First-principles data

Q: What does r2SCAN+rVV10 give for tetrakis(dimethylamido)hafnium adsorbed on a full inhibitor layer of aniline (bound by aniline → C6H6N* + H*; 2.7 per nm²), less one molecule per cell, on bare NiSi(010) surface, indexed in Pnma with b as the shortest axis (surface cell area 1.13 nm²) (remark: the slab has a lower form)?
A: The shortest distance from the molecule's H to the surface's Ni is 2.55 Å, the height of the precursor's Hf above the undisturbed layer's top heavy atom is 0.7 Å and the net Bader charge of the adsorbed molecule is -0.05 e.